First-principles data

## bare Co(0001), reaction HfCp(NMe2)3 → C11H22HfN3* + H* (by C-H scission; HfCp(NMe2)3 = (cyclopentadienyl)tris(dimethylamido)hafnium), 0.84 nm² cell
r²SCAN+rVV10 results
remark: crowded by its periodic images
Bader charge of the reacting Co atom at the transition state: 0.02 e
Bader charge of the reacting C atom at the transition state: -0.40 e
Bader charge of the reacting H atom at the transition state: -0.05 e